Sn3GeO8 (space group C222)
functional: DD-RSH-CAM
theoretical widest band gap in the vicinity of the Fermi level: 4.888 eV
theoretical occupied-unoccupied gap: 4.888 eV

monoclinic Bi2Sb2S3Te3 (space group Pm, No. 6), two-dimensional structure, 2-layer slab
functional: HSEsol+SOC
theoretical min. direct gap: 0.366 eV

orthorhombic copper(I) dicyanamide (space group Cmcm, No. 63), Ir-for-Cu substitution (Ir_Cu), sublattice concentration 1/6
functional: r²SCAN+D3(BJ)
net spin magnetic moment per cell: 2 Bohr magnetons

orthorhombic V5Ir (space group Cmmm, No. 65)
functional: r²SCAN+SOC
E_form: -0.36 eV/atom

tetragonal Ti8CN4 (space group P-4m2, No. 115)
functional: DFT-LDA
DOS near EF (about ±0.4 eV): 0.541 states/eV per atom

Sr2GeO4 (space group P21/c), Se substituting for O (site 1 of 4), 1 in 16
functional: MACE-MPA-0 (machine-learned potential)
substitution energy E_sub: 3.51 eV

cubic nickel (space group Fm-3m, No. 225), substitutional W (W_Ni), with 12.5% tungsten
functional: DFT (PBEsol)
remark: doubtful
net spin magnetic moment per cell: 0.766 Bohr magnetons
maximum spin magnetic moment on a single atom: 0.387 Bohr magnetons

InAl4As2Sb3 (space group R3m), S substituting for As (site 1 of 2), 25% S
functional: DFT-LDA
theoretical occupied-unoccupied gap: 0.000 eV

In2SbBi (space group I-42d)
functional: DFT (r2SCAN)
a-axis length: 6.658 angstrom
cell length c: 13.30 angstrom
density ρ: 6.310 g/cm^3
mean nearest-neighbor separation: 2.866 angstrom
average nearest-neighbor distance around In (CN = 4): 2.883 angstrom

monoclinic NbW3Se6Te2 (space group Pm, No. 6), neutral missing W atom (v_W) (site 3 of 3), 24-atom supercell, referenced to the pure elements
functional: hybrid DFT (HSE06)
remark: doubtful: it includes the strain energy of another functional's geometry
formation enthalpy: 4.08 eV

orthorhombic NbVO5 (space group Pmn2_1, No. 31), Hf-for-Nb substitution (Hf_Nb), with 25% hafnium
functional: DFT (r2SCAN)
a-axis length: 3.723 angstrom
b-axis lattice constant: 4.057 angstrom
average distance from the dopant site to its 6 nearest neighbors: 2.056 angstrom
change in average atomic volume: 1.556 %

triclinic AgAuHgO4 (space group P-1, No. 2)
functional: MACE-MPA-0 (machine-learned potential)
volume: 13.8 Å^3/atom

tetragonal WRhPt (space group I4mm, No. 107)
functional: DFT-LDA
DOS near EF (about ±0.2 eV): 0.746 states/eV per atom
avg. Fermi velocity vF: 5.094 10⁵ m/s

hexagonal HfV6P4 (space group P-6m2, No. 187), neutral missing vanadium atom (Va_V) (11-fold site), supercell size: 33 atoms
functional: hybrid DFT (HSE06)
DOS near EF (about ±0.4 eV): 0.556 states/eV per atom

monoclinic Sr2AuCu (space group P2_1/m, No. 11)
functional: PET-OMat-S (machine-learned potential)
volume: 29.3 Å^3/atom

orthorhombic Ti3Ag3Au (space group Cmcm, No. 63)
functional: DFT (r2SCAN)
DOS near EF (about ±0.4 eV): 0.552 states/eV per atom

tetragonal LuSc5Ru4Al2 (space group I4/mmm, No. 139)
functional: OFR2
remark: doubtful: it includes the strain energy of another functional's geometry
enthalpy of mixing ΔH_mix from the P4/mmm end members Sc3Ru2Al and Lu3Ru2Al: -1.877 meV per atom

monoclinic RbKSe5 (space group Cm, No. 8), neutral H in an interstitial position (H_i), 28-atom supercell, referenced to the pure elements
functional: DFT (PBEsol)
formation enthalpy: 0.58 eV

monoclinic lead sulfide (space group P2_1/m, No. 11), (010) slab, 4.0-Å-thick slab
functional: hybrid DFT (HSE06)
theoretical min. direct gap: 2.302 eV
experiment: bulk PbS (rocksalt, Fm-3m): smallest direct gap 0.41 eV (300 K, direct)

orthorhombic Ti3Ru (space group Cmcm, No. 63), (010) slab, 4.4-Å-thick slab
functional: DFT (PBEsol)
DOS near EF (about ±0.2 eV): 1.488 states/eV per atom

trigonal CsTlZn2Sb2 (space group P-3m1, No. 164), (11-20) slab, 11.3-Å-thick slab
functional: DFT (r2SCAN)
theoretical min. direct gap: 0.769 eV

HfTaSi (space group P4/nmm), (100) surface, 5.7 Å film
functional: hybrid DFT (HSE06)
remark: doubtful: it includes the strain energy of another functional's geometry
E_surf: 2.66 J/m²

tetragonal Nb5Ru3 (space group P4/mmm, No. 123), neutral missing Nb atom (v_Nb) (site 3 of 3), Ru-rich environment, 32 atoms per supercell
functional: DFT (PBEsol)
formation enthalpy: 1.74 eV

monoclinic Ga5Al7 (space group C2/m, No. 12), neutral Ga-on-Al antisite (Ga_Al) (next to 7 Al and 5 Ga), supercell size: 36 atoms
functional: DFT (r2SCAN)
DOS near EF (about ±0.4 eV): 0.401 states/eV per atom